Zr$_{4}$CuGa [I422]; LDA (remark: doubtful: it includes the strain energy of another functional's geometry); formation enthalpy: -0.3 eV per atom
WRuAl [P3$_{1}$12]; SevenNet-l3i5 (machine-learned potential); lowest Γ-point phonon frequency excluding acoustic modes (imaginary reported as negative): 52.83 1/cm
cubic Hf$_{3}$N$_{4}$, -1.5% [110] uniaxial strain; r2SCAN; lowest Γ-point phonon frequency excluding acoustic modes (imaginary reported as negative): 92.23 1/cm; relative permittivity ε$_{r}$ (electronic contribution, averaged over directions): 10.10; directionally averaged long-wavelength refractive index: 3.179
Sc$_{2}$IrGa [Fm$\bar{3}$m]; r2SCAN; V/N: 18 Å^3/atom
MoCr$_{7}$ [I4/mmm], -1% equibiaxial strain in (001); PBEsol; theoretical energy band gap: 0.0 eV
BeMgSi$_{2}$P$_{4}$ [I$\bar{4}$]; TASK; electron effective mass m*: 0.37 m_e
Lu$_{2}$TeH$_{4}$ [R$\bar{3}$m]; HSE06; formation enthalpy: -0.9 eV per atom
Be$_{2}$HgZnS$_{4}$ [P3m1]; r2SCAN; lowest Γ-point phonon frequency excluding acoustic modes (imaginary reported as negative): 30.61 1/cm; lattice thermal conductivity at 300 K, averaged over x, y and z: 3.909 W/mK; lattice thermal conductivity perpendicular to the c axis at 300 K: 5.481 W/mK; c-axis κ$_{lat}$ at 300 K: 0.765 W/mK; average lattice thermal conductivity of the isotopically pure crystal at 300 K: 4.015 W/mK
BaSi$_{2}$ [P6/mmm]; PBEsol; lowest Γ-point phonon frequency excluding acoustic modes (imaginary reported as negative): -84.15 1/cm
GeSi3 [Pmmn], +1.5% biaxial strain in the (001) plane; HSE06; theoretical energy band gap: 0.9 eV
HgZn$_{3}$Se$_{4}$ [R3m]; HSE06; theoretical energy band gap: 1.2 eV
LiMgGaO$_{3}$ [Imm2]; PET-OMat-S (machine-learned potential); lowest Γ-point phonon frequency excluding acoustic modes (imaginary reported as negative): 206.1 1/cm; lattice thermal conductivity at 300 K, averaged over x, y and z: 10.17 W/mK; average lattice thermal conductivity of the isotopically pure crystal at 300 K: 10.25 W/mK